DFT results

tetragonal ordered InAs₀.₄Sb₀.₆ [I4̄m2] by HISS+SOC → calculated electronic band gap 0.22 eV [lab value: InAs0.4Sb0.6 (alloy, F-43m): optical gap 0.1 eV (298 K, approximate composition of gap minimum; may be raised by Moss-Burstein shift, optical absorption)]
BaGa5 [P6/mmm] by PBEsol → c-axis resistivity–mean free path product 26.25 10⁻¹⁶ Ω m²
rhombohedral CaLa₂Ru intermetallic [R3̄m] by PET-OMat-S (machine-learned potential) → ΔEf -0.13 eV per atom
ZnSiSb2 [I-42d], -0.5% biaxial strain in the (100) plane by DD-RSH-CAM → calculated minimum direct band gap 1.241 eV
Zn5S2Se3 [R-3m] by HSE06 → density of electronic states g(E) within roughly 0.2 eV on either side of the Fermi level 0.068 states/eV per atom
Mg2Zn3O5 [Cm] by PBEsol → calculated minimum direct band gap 1.506 eV [lab value: Zn0.6Mg0.4O (alloy, wurtzite, P63mc): optical gap 4.35 eV (film, 298 K, approximate, excitonic absorption edge, barrier layers, optical transmittance)]
orthorhombic ZrHfGe₂O₈ [Immm], pressure: 5 GPa by HSE06 → calculated electronic band gap 3.35 eV
monoclinic Sr₂K₃TlO₄ (strontium potassium thallium oxide) [Cm] by MACE-MPA-0+D3(BJ) (machine-learned potential) → bulk modulus K 30 GPa
trigonal InSbTeO₆ [P312] by LDA (remark: doubtful: it relaxed to a cell whose proportions differ from the given one's by over 8%; without LO-TO splitting) → highest-frequency Γ mode without LO–TO splitting 630 cm^-1
monoclinic BeZn₃Hg₂S₅Se [Cm] by r²SCAN → ΔEf -0.70 eV per atom
trigonal ZnGa₂SnO₆ (zinc gallium tin oxide) [P3̄m1] by r2SCAN+D3(BJ)-ATM → V/N 11.6 A^3/atom
InGa3AlP5 [R3m] by r2SCAN+D3(BJ)+SOC → V/N 21.1 A^3/atom